According to DFT (r2SCAN), the F_O defect in amorphous InGaZnO$_{4}$ with a low mass density of 5.53 g cm⁻³ (at an O site originally bonded to Ga at 1.86 Å, Zn at 1.96 Å, In at 2.11 Å) (remark: a learned potential made the glass; not checked against measurements; one site in one model) has a reaction energy E$_{r}$ for occupying the vacant O site from ½F$_{2}$ (charge state going from 0 to +1, electron chemical potential at the CBM, negative if downhill) of -4.69 eV and a reaction energy E$_{r}$ for occupying the vacant O site from ½F$_{2}$ (charge state going from +2 to +1, electron chemical potential at the CBM, negative if downhill) of -4.46 eV.

According to DD-PBE0, the F_O defect in a-In-Ga-Zn-O with a cation ratio of In:Ga:Zn = 2:1:3 (at an O site originally bonded to In at 2.10 Å, In at 2.10 Å, Zn at 2.17 Å, In at 2.26 Å) (remark: a learned potential made the glass; not checked against measurements; one site in one model) has a reaction energy E$_{r}$ for occupying the vacant O site from ½F$_{2}$ (charge state going from 0 to +1, electron chemical potential at the CBM, negative if downhill) of -4.74 eV and a reaction energy E$_{r}$ for occupying the vacant O site from ½F$_{2}$ (charge state going from +2 to +1, electron chemical potential at the CBM, negative if downhill) of -4.53 eV.

According to DFT (r2SCAN), the Cl_O defect in a-In-Ga-Zn-O with a cation ratio of In:Ga:Zn = 5:1:6 (at an O site originally bonded to Zn at 1.90 Å, Zn at 1.93 Å, In at 2.09 Å) (remark: a learned potential made the glass; not checked against measurements; one site in one model; includes a lasting rearrangement of the glass) has a reaction energy E$_{r}$ for occupying the vacant O site from ½Cl$_{2}$ (charge state going from 0 to +1, electron chemical potential at the CBM, negative if downhill) of -2.56 eV and a reaction energy E$_{r}$ for occupying the vacant O site from ½Cl$_{2}$ (charge state going from +2 to +1, electron chemical potential at the CBM, negative if downhill) of -1.89 eV.

At the HSE06 (relaxed in HSE06) level, substitutional Cl on the O site in amorphous In-Ga-O (In:Ga = 3:1) (at an O site originally bonded to In at 2.15 Å, In at 2.16 Å, In at 2.17 Å, In at 2.21 Å) (remark: a learned potential made the glass; not checked against measurements; one site in one model) shows a reaction energy E$_{r}$ for occupying the vacant O site from ½Cl$_{2}$ (charge state going from 0 to +1, electron chemical potential at the CBM, negative if downhill) of -1.37 eV.

According to HISS, substitutional N on the O site in amorphous In-Ga-O (In:Ga = 1:2) (at an O site originally bonded to Ga at 1.88 Å, Ga at 1.91 Å, Ga at 1.95 Å) (remark: a learned potential made the glass; not checked against measurements, and a related check on crystals missed; one site in one model) has a reaction energy E$_{r}$ for occupying the vacant O site from ½N$_{2}$ (charge state going from 0 to -1, electron chemical potential at the CBM, negative if downhill) of -1.70 eV and a reaction energy E$_{r}$ for occupying the vacant O site from ½N$_{2}$ (charge state going from +2 to -1, electron chemical potential at the CBM, negative if downhill) of -2.36 eV.

According to DD-PBE0, the F_O defect in a-In-Ga-Zn-O with a cation ratio of In:Ga:Zn = 2:3:1 (at an O site originally bonded to Ga at 1.83 Å, In at 2.01 Å, In at 2.33 Å) (remark: a learned potential made the glass; not checked against measurements; one site in one model) has a reaction energy E$_{r}$ for occupying the vacant O site from ½F$_{2}$ (charge state going from 0 to +1, electron chemical potential at the CBM, negative if downhill) of -2.88 eV and a reaction energy E$_{r}$ for occupying the vacant O site from ½F$_{2}$ (charge state going from +2 to +1, electron chemical potential at the CBM, negative if downhill) of -5.62 eV.

At the DD-PBE0 level, substitutional N on the O site in amorphous In-Zn-O (In:Zn = 1:3) (at an O site originally bonded to Zn at 1.96 Å, Zn at 1.96 Å, Zn at 2.00 Å, Zn at 2.05 Å) (remark: a learned potential made the glass; not checked against measurements, and a related check on crystals missed; one site in one model) shows a reaction energy E$_{r}$ for occupying the vacant O site from ½N$_{2}$ (charge state going from 0 to -1, electron chemical potential at the CBM, negative if downhill) of -0.30 eV and a reaction energy E$_{r}$ for occupying the vacant O site from ½N$_{2}$ (charge state going from +2 to -1, electron chemical potential at the CBM, negative if downhill) of -0.93 eV.

According to DD-PBE0, substitutional N on the O site in amorphous In-Zn-O (In:Zn = 1:2) (at an O site originally bonded to Zn at 1.92 Å, Zn at 1.99 Å, Zn at 2.06 Å, In at 2.28 Å) (remark: a learned potential made the glass; not checked against measurements, and a related check on crystals missed; one site in one model) has a reaction energy E$_{r}$ for occupying the vacant O site from ½N$_{2}$ (charge state going from 0 to -1, electron chemical potential at the CBM, negative if downhill) of 0.45 eV and a reaction energy E$_{r}$ for occupying the vacant O site from ½N$_{2}$ (charge state going from +2 to -1, electron chemical potential at the CBM, negative if downhill) of 0.26 eV.

According to hybrid DFT (HSE06), substitutional N on the O site in amorphous Ga-Zn-O (Ga:Zn = 1:2) (at an O site originally bonded to Ga at 1.92 Å, Zn at 1.96 Å, Zn at 1.99 Å, Zn at 2.09 Å) (remark: a learned potential made the glass; not checked against measurements, and a related check on crystals missed; one site in one model) has a reaction energy E$_{r}$ for occupying the vacant O site from ½N$_{2}$ (charge state going from 0 to -1, electron chemical potential at the CBM, negative if downhill) of 0.10 eV and a reaction energy E$_{r}$ for occupying the vacant O site from ½N$_{2}$ (charge state going from +2 to -1, electron chemical potential at the CBM, negative if downhill) of -0.62 eV.

According to HISS, the N_O defect in a-In-Ga-Zn-O with a cation ratio of In:Ga:Zn = 4:2:3 (at an O site originally bonded to Zn at 1.94 Å, In at 2.12 Å, In at 2.24 Å, In at 2.28 Å) (remark: a learned potential made the glass; not checked against measurements, and a related check on crystals missed; one site in one model) has a reaction energy E$_{r}$ for occupying the vacant O site from ½N$_{2}$ (charge state going from 0 to -1, electron chemical potential at the CBM, negative if downhill) of -0.21 eV and a reaction energy E$_{r}$ for occupying the vacant O site from ½N$_{2}$ (charge state going from +2 to -1, electron chemical potential at the CBM, negative if downhill) of -0.93 eV.

At the DD-PBE0 level, substitutional N on the O site in amorphous In-Ga-O (In:Ga = 1:1) (at an O site originally bonded to Ga at 1.83 Å, In at 2.11 Å, In at 2.16 Å) (remark: a learned potential made the glass; not checked against measurements, and a related check on crystals missed; one site in one model) shows a reaction energy E$_{r}$ for occupying the vacant O site from ½N$_{2}$ (charge state going from 0 to -1, electron chemical potential at the CBM, negative if downhill) of -0.50 eV and a reaction energy E$_{r}$ for occupying the vacant O site from ½N$_{2}$ (charge state going from +2 to -1, electron chemical potential at the CBM, negative if downhill) of -2.10 eV.

According to hybrid DFT (HSE06), the N_O defect in a-In-Ga-Zn-O with a cation ratio of In:Ga:Zn = 2:1:1 (at an O site originally bonded to Zn at 1.97 Å, In at 2.16 Å, In at 2.18 Å, In at 2.26 Å) (remark: a learned potential made the glass; not checked against measurements, and a related check on crystals missed; one site in one model) has a reaction energy E$_{r}$ for occupying the vacant O site from ½N$_{2}$ (charge state going from 0 to -1, electron chemical potential at the CBM, negative if downhill) of 0.49 eV and a reaction energy E$_{r}$ for occupying the vacant O site from ½N$_{2}$ (charge state going from +2 to -1, electron chemical potential at the CBM, negative if downhill) of 0.77 eV.